Calculated properties

crystal; space group; system; functional; remark; result
gamma-TiAl; P4/mmm; Zr substituting for Al, 1 in 16; GGA-PBEsol; -; density of states within about 0.4 eV of the Fermi energy 0.912 states/eV per atom
Zr5Hf3N8; P-1; neutral Zr monovacancy (V_Zr) (site 2 of 3), supercell of 32 atoms; vdW-DF2; -; density of states within about 0.4 eV of the Fermi energy 0.290 states/eV per atom
L12 Fe3Ge; -; Ge-site Ru (Ru_Ge), site fraction 1/8; GGA-PBEsol; -; "density of states within about 0.4 eV of the Fermi energy 0.998 states/eV per atom; spin polarisation near the Fermi level -25.88 %; largest local magnetic moment (spin contribution) 2.196 μ_B"
Ba3In2Sn3; P21/m; -; GAM; -; density of states within about 0.4 eV of the Fermi energy 0.550 states/eV per atom
Sn3Pd4Sr2As; P-4m2; -; HSE; -; density of states within about 0.4 eV of the Fermi energy 0.385 states/eV per atom
Mn4NbZr; F-43m; -; r²SCAN; -; "density of states within about 0.4 eV of the Fermi energy 0.870 states/eV per atom; spin polarisation near the Fermi level 23.19 %; largest local magnetic moment (spin contribution) 2.019 μ_B"
Cu2Pd5Mo; Fmmm; -; GGA-PBEsol; doubtful: it relaxed to a cell whose proportions differ from the given one's by over 8%; density of states within about 0.4 eV of the Fermi energy 0.769 states/eV per atom
Zn4Cu4Li; I4/mmm; -; LDA; -; density of states within about 0.4 eV of the Fermi energy 0.268 states/eV per atom
GaCu2Ti; Fm-3m; Cu-site Zn (Zn_Cu), site fraction 1/16; r²SCAN+D3(BJ); -; density of states within about 0.4 eV of the Fermi energy 0.409 states/eV per atom
Al2Mn2LaC; P4/mmm; neutral Mn monovacancy (V_Mn), supercell of 24 atoms; HISS; -; "density of states within about 0.4 eV of the Fermi energy 0.323 states/eV per atom; spin polarisation near the Fermi level -4.89 %; total magnetization of the cell 18.98 μ_B; largest local magnetic moment (spin contribution) 3.495 μ_B"
Ni3LaSi2; P63/mmc; -; r²SCAN-L; -; density of states within about 0.4 eV of the Fermi energy 0.637 states/eV per atom
In9Y2Mg; P4/mmm; neutral Y monovacancy (V_Y), supercell of 24 atoms; HSE12s; -; density of states within about 0.4 eV of the Fermi energy 0.409 states/eV per atom
Ga2Sc5Te; Fmmm; neutral Sc monovacancy (V_Sc) (12-fold site), supercell of 32 atoms; HSE; -; density of states within about 0.4 eV of the Fermi energy 0.812 states/eV per atom
Pt4BaSi4; I4/m; -; vdW-DF; -; density of states within about 0.4 eV of the Fermi energy 0.284 states/eV per atom
Al2Ag5Au5; C2/m; Al-site Ni (Ni_Al), site fraction 1/6; GGA-PBEsol; -; density of states within about 0.4 eV of the Fermi energy 0.310 states/eV per atom
Ag2AuPt; Pmm2; neutral Ag monovacancy (V_Ag) (next to 6 Ag, 2 Au and 4 Pt), supercell of 32 atoms; HSE; -; density of states within about 0.4 eV of the Fermi energy 0.272 states/eV per atom